{"compound": "TiPt4", "system": "(001) film, about 14 Å thick (on the ordered crystal's own axes), with Ir for the outermost Pt", "method": "LDA", "WF [eV]": 4.57}
{"compound": "CuPd₂Ca₂", "space_group": "Immm, #71", "system": "(100) surface plane, 8.5 Å film", "method": "HSE06", "WF [eV]": 3.04}
{"compound": "Hf3Cu", "space_group": "P4/mmm", "system": "(110) surface, 11.0 Å film", "method": "HSE06", "DOS within ~0.2 eV of E_F [states/eV per atom]": 0.896}
{"compound": "MoBa₃O₆", "space_group": "C2/m, #12", "system": "(010) surface plane, 12.1 Å film", "method": "HSE06", "remark": "doubtful: the cells may differ in a second way, such as a distortion that only some of them made, so their differences needn't come from the stated change", "calculated E_gap [eV]": 3.79}
{"compound": "Ti₂Hf₃N₅", "space_group": "I4/mmm, #139", "system": "substitutional lead on the hafnium site (Pb_Hf) (site 2 of 2), 1 in 15", "method": "r²SCAN", "remark": "doubtful", "substitution energy E_sub [eV]": 7.94}
{"compound": "In₂Mg₆Sr", "space_group": "P4/mmm, #123", "method": "PBEsol", "DOS within ~0.4 eV of E_F [states/eV per atom]": 0.420, "largest normal-mode wavenumber at the simulation cell's Brillouin-zone center [cm⁻¹]": 242.9}
{"compound": "NpCl3", "space_group": "P63/m", "system": "(0001) surface, 6.3 Å film", "method": "HSE06", "ionization energy [eV]": 5.74}
{"compound": "Pd₁₂Zr₃Mg", "space_group": "P4/mmm, #123", "system": "neutral missing palladium atom (v_Pd) (site 2 of 5), 32-atom cell, from the pure elements", "method": "r²SCAN+SOC", "remark": "doubtful: it includes the strain energy of another functional's geometry", "energy of formation [eV]": 2.25}
{"compound": "Ti₃B₄", "space_group": "Immm, #71", "system": "(100) surface plane, 4.5 Å film", "method": "PBEsol", "WF [eV]": 4.01}
{"compound": "SrCa4O5", "space_group": "C2/m", "system": "(010) surface, 3.4 Å film", "method": "LDA", "EA [eV]": 0.64}
{"compound": "AlGa₅As₂Sb₄", "space_group": "Cm, #8", "system": "neutral missing arsenic atom (v_As) (next to 4 Ga), 36-atom cell", "method": "HSE06", "remark": "doubtful: a label or description may not fit the structure that was computed", "calculated widest band gap in the vicinity of the Fermi level [eV]": 0.204, "calculated HOMO-LUMO gap [eV]": 0.000}
{"compound": "Pt₂La₂Ge₃", "space_group": "P2₁/m, #11", "method": "PBEsol", "DOS within ~0.4 eV of E_F [states/eV per atom]": 0.406}
{"compound": "ScYSe₂", "space_group": "P4/mmm, #123", "system": "substitutional phosphorus on the selenium site (P_Se) (next to 2 Sc and 4 Y), 1 in 16", "method": "LDA", "DOS within ~0.4 eV of E_F [states/eV per atom]": 0.601}
{"compound": "thortveitite-type In₂Ge₂O₇", "space_group": "C2/m, #12", "system": "substitutional molybdenum on the indium site (Mo_In), 1 in 6", "method": "CAM-B3LYP", "remark": "doubtful", "calculated widest band gap in the vicinity of the Fermi level [eV]": 4.485, "observed": "undoped In2Ge2O7 (C2/m): band gap 4.43 eV"}
{"compound": "tetragonal YLiF₄", "system": "neutral yttrium-on-lithium antisite defect (Y_Li), 24-atom cell", "method": "PBEsol0", "calculated widest band gap in the vicinity of the Fermi level [eV]": 7.052, "calculated HOMO-LUMO gap [eV]": 2.927, "observed": "undoped YLiF4 (scheelite, I41/a): band gap 10.3 eV (single crystal)"}
{"compound": "MnNi3Se4", "space_group": "P-43m", "method": "LDA", "DOS within ~0.4 eV of E_F [states/eV per atom]": 0.674}